Sr$_{2}$PbSnO$_{6}$ (I4/m) by SevenNet-0 (machine-learned potential) (remark: without LO-TO splitting) => highest-frequency Γ mode without LO–TO splitting 657 cm⁻¹
AgCuAl (P3m1), at 9 GPa by PET-OMat-S (machine-learned potential) (remark: without LO-TO splitting) => highest-frequency Γ mode without LO–TO splitting 313 cm⁻¹
Al4Se3S (P3m1) by PBE+D3(BJ) => average electron effective mass 0.48 m₀
FeCoPd$_{2}$ (Fm-3m), with the lattice vectors of FeCoMn$_{2}$ by PBEsol => N(E) within ~0.2 eV of E$_{F}$ 1.420 states/eV per atom, mean Fermi velocity ⟨v$_{F}$⟩ 2.560 10⁵ m/s, spin polarization near E$_{F}$ -55.86 %, C$_{11}$ 291.7 GPa, C$_{12}$ 458.5 GPa, C$_{44}$ 223.6 GPa